| Crystal | Symmetry | Theory | Volume [Å³ per atom] |
|---|---|---|---|
| monoclinic LiNiI4 | P2/m | rev-vdW-DF2 | 29 |